crystal, space group, case, theory, "closest carbon–antimony distance, charge state -1 [Å]", displacement of C from the lattice site in charge state -1 [Å]
AlGaSb2, #115, "Ga-site C, ordered phase of the alloy", r2SCAN+rVV10, 2.34, 0.03